Task: estimate the harmonic transition-state theory on r2SCAN+rVV10//rev-vdW-DF2 result for the reaction MoCp2Cl2* → MoCpCl2* + (Cp)* on Mo(110) precovered with 5.7 CH3 per nm² (lateral cell area: 1.75 nm²) (remark: the same calculation in rev-vdW-DF2 missed its lab check on clean surfaces' barriers; any barrier to entering the layer is left out; no saddle, and the path may rise further; may be too fast, as any rise to the separated fragments isn't counted).
Answer: base-10 logarithm of the reaction probability per incident gas molecule at 300 °C, if not blocked by the layer 0.0